Q: What does DFT (r2SCAN) give for the (10-10) face of Zr6O [P-31m, trigonal] (terminated by 2 Zr over Zr2O)?
A: The surface energy is 1.84 J/m².

Task: estimate the r²SCAN+rVV10 with HSE06 band edges result for the Cl_S defect in Zn4(P2S6)3 [C2/m, monoclinic] (Wyckoff 8j, x = 0.08, y = 0.35, z = 0.34).
Answer: zero phonon line (hole capture at charge 0) 1.49 eV, relaxation energy (hole capture at charge 0) 1.03 eV, mean phonon energy (hole capture at charge 0) 22 meV, lower bound on the Huang Rhys factor (hole capture at charge 0) 47.1 and classical barrier to nonradiative capture (hole capture at charge 0) 0.05 eV